DFT results

Calculations on the reaction O-H* + Hf(MeCp)2Me(OMe) → O-Hf(MeCp)2(OMe)* + CH4 (Hf(MeCp)2Me(OMe) = methoxo(methyl)bis(methylcyclopentadienyl)hafnium) at a full inhibitor layer of ethanol (bound by EtOH + OH* → C2H5O* + H2O; 5.9 per nm²) on a-HfO2 (6.7 OH/nm²) (1.19 nm² cell, gas at 10 Pa) with transition-state theory on HSE06-D3(BJ)//r2SCAN+rVV10 (remark: not checked against measurements; a higher saddle may lie on the way; a surface atom is drawn up, over an unknown barrier; an unconfirmed saddle; one patch of a glass that a learned potential made; with estimated vibrations) yield a log10[k(250 °C)/s⁻¹] for the adsorbed precursor state reacting of -23.1.

With r2SCAN+rVV10, we obtain for hydridodimethylaluminium adsorbed on a full inhibitor layer of aniline (bound by aniline → C6H6N* + ½ H2; 4.5 per nm²) on clean (100)-oriented TiN surface (1.78 nm² cell) (remark: not checked against measurements) an E_ads of the molecule (negative = bound) of -0.59 eV.